formula	symmetry	method	remark	E<sub>f</sub> [eV atom⁻¹]	observed
MoReSe<sub>4</sub>	P-6m2, hexagonal	LDA	doubtful: it includes the strain energy of another functional's geometry	-0.4	-
η-AuSn<sub>4</sub>	Ccce, orthorhombic	PBEsol	-	-0.1	AuSn4 (η, Aea2): formation enthalpy = -38.7 kJ/mol (273 K)
IrCoSi<sub>2</sub>	P4/mmm, tetragonal	PBEsol	-	-0.5	-
WPI	P-6m2, hexagonal	LDA	doubtful: it includes the strain energy of another functional's geometry	0.1	-